With harmonic transition-state theory on rev-vdW-DF2, we obtain for bond scission in adsorbed C₂H₂ to give 2 CH* on Mo(110) (remark: this method missed its lab check on barriers) a log10 of the forward rate coefficient in s⁻¹ at 200 °C of 2.5, a log10 of the forward rate coefficient in s⁻¹ at 300 °C of 4.4, a log10 of the forward rate coefficient in s⁻¹ at 400 °C of 5.8, a log10 of the reverse rate coefficient in s⁻¹ per surface site at 300 °C, for unit coverages of the reacting species of 3.0 and a log10 of the reactive sticking coefficient at 300 °C of 0.0.